[r2SCAN meta-GGA] Cd₂Zn₃STe₄ (R3m, #160), (11-20) face, 4.3 Å thick film: surface energy γ = 0.17 J/m2
[DFT (PBEsol)] CaY₂Pd (P4/mmm, #123), (110) face, 5.0 Å thick film: surface energy γ = 0.80 J/m2
[rMS-RPBEl] YSc4 (I4/mmm), (110) surface, 7.0 Å film (remark: doubtful: it includes the strain energy of another functional's geometry): surface energy γ = 1.09 J/m2
[DFT-LDA] CaLa2Te3 (P-3m1), (10-10) surface, 15.5 Å film (remark: doubtful: it includes the strain energy of another functional's geometry): surface energy γ = 1.04 J/m2
[optPBE-vdW] Pd₄Au₃Sn₂ (C2/m, #12), (100) face, 8.4 Å thick film (remark: doubtful: it includes the strain energy of another functional's geometry): surface energy γ = 1.11 J/m2
[DFT (PBEsol)] ScCr₆Ge₆ (P6/mmm, #191), (10-11) face, 3.8 Å thick film (remark: doubtful: the cells may be in different spin or electronic states, so their differences needn't come from the stated change): surface energy γ = 1.70 J/m2
[r2SCAN meta-GGA] InAl₂As₂Sb (I-4m2, #119), (100) face, 4.2 Å thick film: surface energy γ = 0.55 J/m2
[r2SCAN meta-GGA] MgLa₃Al₂ (P4/mmm, #123), (110) face, 5.3 Å thick film: surface energy γ = 0.83 J/m2
[vdW-DF3-opt2] NbRuRhAl (P4mm, #99), (110) face, 4.2 Å thick film (remark: doubtful: it includes the strain energy of another functional's geometry): surface energy γ = 2.27 J/m2
[DFT-LDA] LaScO3 (P-6m2), (11-20) surface, 8.9 Å film (remark: doubtful: it includes the strain energy of another functional's geometry): surface energy γ = 1.81 J/m2
[DFT-LDA] MgCdSe₂ (R-3m, #166), (11-20) face, 3.9 Å thick film (remark: doubtful: it includes the strain energy of another functional's geometry): surface energy γ = 0.55 J/m2
[r2SCAN meta-GGA] Pt4Cu5 (I4/mmm), (001) surface, 5.7 Å film: surface energy γ = 2.01 J/m2
[r2SCAN meta-GGA] Zr₂C (R-3m, #166), (11-20) face, 6.6 Å thick film: surface energy γ = 2.55 J/m2
[SCAN+rVV10] Au₂Ag₃ (R-3m, #166), (0001) face, 11.8 Å thick film (remark: doubtful: it includes the strain energy of another functional's geometry): surface energy γ = 1.31 J/m2
[optPBE-vdW] CaAu₂GaAl (P4/nmm, #129), (100) face, 8.6 Å thick film (remark: doubtful: it includes the strain energy of another functional's geometry): surface energy γ = 0.92 J/m2
[HSE06 hybrid DFT] La₂In (Pnma, #62), (010) face, 8.3 Å thick film (remark: doubtful: it includes the strain energy of another functional's geometry): surface energy γ = 0.82 J/m2
[DFT (PBEsol)] MgHg₂ZnTe₄ (R3m, #160), (11-20) face, 9.0 Å thick film: surface energy γ = 0.22 J/m2
[DFT (PBEsol)] AcHO2 (P21/m), (100) surface, 17.3 Å film: surface energy γ = 0.52 J/m2
[DFT (PBEsol)] BaSrO₂ (P-6m2, #187), (11-20) face, 9.1 Å thick film: surface energy γ = 0.86 J/m2
[r2SCAN+SOC] PtAl₄Ge (P4/mmm, #123), (101) face, 10.3 Å thick film (remark: doubtful: it includes the strain energy of another functional's geometry): surface energy γ = 0.98 J/m2
[HISS] TaMo₂CN₂ (P-6m2, #187), (11-20) face, 5.8 Å thick film (remark: doubtful: it includes the strain energy of another functional's geometry): surface energy γ = 3.39 J/m2
[HSE06 hybrid DFT] Ti₂Nb₂CN₃ (C2/m, #12), (010) face, 6.1 Å thick film (remark: doubtful: it includes the strain energy of another functional's geometry): surface energy γ = 2.88 J/m2
[HSEsol] CaMg5Cu2 (Immm), (010) surface, 4.1 Å film (remark: doubtful: it includes the strain energy of another functional's geometry): surface energy γ = 0.84 J/m2
[DFT (PBEsol)] Pt₄Zn₃Ga (I4/mmm, #139), (100) face, 10.0 Å thick film: surface energy γ = 1.79 J/m2
[DFT (PBEsol)] Cr₂MoVN₄ (P-6m2, #187), (11-20) face, 6.9 Å thick film (remark: doubtful): surface energy γ = 2.80 J/m2
[PBEsol+SOC] Co₃Ag₂Al (C2/m, #12), (100) face, 4.1 Å thick film: surface energy γ = 1.86 J/m2
[MACE-MPA-0 (machine-learned potential)] Ca₂Pd₂Bi (C2/c, #15), (100) face, 9.7 Å thick film: surface energy γ = 0.69 J/m2
[HSE06 hybrid DFT] PtPd₃ (P-6m2, #187), (11-20) face, 4.1 Å thick film (remark: doubtful: it includes the strain energy of another functional's geometry): surface energy γ = 1.67 J/m2
[SevenNet-l3i5 (machine-learned potential)] SrPt₂Zn₄ (P4₂/mnm, #136), (001) face, 10.3 Å thick film: surface energy γ = 0.85 J/m2
[r2SCAN meta-GGA] Ca₂Ag₃In₂ (C2/m, #12), (001) face, 19.6 Å thick film: surface energy γ = 0.89 J/m2
[GAM] ScPt₃Al₂ (P6₃/mmc, #194), (10-10) face, 3.7 Å thick film (remark: doubtful: it includes the strain energy of another functional's geometry): surface energy γ = 1.90 J/m2
[MS1] Fe₅Pt₅Pd₂ (C2/m, #12), (100) face, 6.0 Å thick film (remark: doubtful: it includes the strain energy of another functional's geometry): surface energy γ = 2.38 J/m2